TM gives Na2MoCl4F2 (C2/m, monoclinic) a density of states within about 0.4 eV of the Fermi level of 0.258 states/eV per atom, a spin polarisation near the Fermi level of 99.45 % and a largest spin moment on one atom of 1.645 μB.